* c-BN, magnesium–vacancy complex (MgB–VN), charge -2, atom: N with 3 B at 1.49 to 1.51 Å and 1 Mg at 1.90 Å, 1.9 Å from the defect: r²SCAN ΔSCF (remark: such values missed their lab check; the ground state's spin is unsure) core-level N 1s binding-energy shift (relative to the perfect crystal) -2.69 eV, initial-state part of the N 1s shift (relative to the perfect crystal) -2.88 eV, final-state (screening) part of the N 1s shift (relative to the perfect crystal) 0.19 eV
* amorphous In-Zn-O with In:Zn = 1:3, O atom (bonded to 2 In and 2 Zn; 3.91 Å from the defect) at an O vacancy holding one H (charge -1; as H on metal; the missing O was bonded to 1 In and 3 Zn; nearest metals Zn at 1.5 Å, Zn at 1.9 Å, In at 2.2 Å, Zn at 2.7 Å and Zn at 2.9 Å): r2SCAN (remark: not checked against measurements; a learned potential made the glass; it may ionize in a larger cell; metals trap two of the electrons, and in HSE06 such forms are almost never as stable as charge +1; without the cell's charged background, about 0.2 eV higher per unit of positive charge; with the core hole its sign may differ) initial-state O 1s binding-energy shift (relative to its element's mean in the defect-free film) 0.48 eV, initial-state O 1s binding-energy shift (relative to the same atom without the defect) 0.04 eV
* initially clean m-WO3(001) after O → 2 F exchange at 1.8 O sites per nm², 1.08 nm² supercell: r²SCAN+rVV10 highest occupied level of the slab's upper half (relative to vacuum) -8.94 eV, lowest unoccupied level of the slab's upper half (relative to vacuum) -6.91 eV
* AlAs (F-43m), tensile loading in the [211] direction, uniaxial stress state: RPBE true tensile stress (at 1% tensile strain) 1.02 GPa, true tensile stress (at 2.5% tensile strain) 2.53 GPa, true tensile stress (at 5% tensile strain) 4.96 GPa, true tensile stress (at 7.5% tensile strain) 7.17 GPa, true tensile stress (at 10% tensile strain) 9.14 GPa, true tensile stress (at 12.5% tensile strain) 10.8 GPa
* sapphire (Al2O3), calcium–silicon complex (CaAl–SiAl), charge -1, spin 1/2, about C1 symmetry, nucleus: Al with 6 O at 1.83 to 2.02 Å, 3.43 Å from the atom with the most spin: r²SCAN on HSE06 geometries (remark: this charge is never the stable one) quadrupole coupling eQVzz/h of ²⁷Al 2.78 MHz, net spin on the atom (in its Voronoi cell) 0.008 electrons
* (CH3)2NNH2* dissociation into N(CH3)2* and NH2* on Ir(111) with 2.9 preadsorbed CH2CHCH2 per nm², supercell area of 1.03 nm²: rev-vdW-DF2 (remark: this method missed its lab check on clean surfaces' barriers; the layer rearranges into a higher form than its reference, and a lower one may exist; any barrier to entering the layer is left out) energy of the transition state relative to the gas-phase reactant -0.90 eV
* ordered Hf0.5Zr0.5O2 (Pc), substitutional cobalt on the hafnium site (CoHf), polar orthorhombic phase, Hf and Zr in alternate (001) planes, charge -1, spin 2, about C1 symmetry, nucleus: O with 1 Hf at 2.10 Å, 2 Zr at 2.11 to 2.23 Å and 1 Co at 2.22 Å, 2.22 Å from the atom with the most spin: HSE06 net p spin on the atom (in its PAW sphere) 0.067 electrons
* ZrO2(-111) (monoclinic, hydroxylated, bridging OH at 4.5 nm⁻²), Si atom (bonded to 3 Cl and Si) of intact adsorbed Si2Cl6, θ = 0.75 nm⁻²: HSE06 ΔSCF on r²SCAN+rVV10 geometries (remark: its lab check passed, but had no case like this; partly dissociated, with a bond stretched by over 18%; a bond of the surface opens) core-level Si 2p3/2 binding energy (from the vacuum level of the adsorbate-free surface, calibrated to one measured line) 106.81 eV